Computed values

With r2SCAN+rVV10, we obtain for monoclinic InAlTe3 [Cc, No. 9] (temperature: 600 K) a median phonon MFP for thermal transport of 31 nm, a median velocity of the phonons responsible for heat conduction of 1.6 km s⁻¹ and a median τph (heat carriers) of 18 ps.

Calculations on orthorhombic Ag2CdSiTe2Se2 [Fmm2, No. 42] with HSE06 with spin–orbit coupling yield an intrinsic conductivity per unit relaxation time (σ/τ) at T = 600 K of 0.00064 ×10¹⁸ per Ω m s and an intrinsic conductivity per unit relaxation time (σ/τ) at T = 900 K of 0.023 ×10¹⁸ per Ω m s.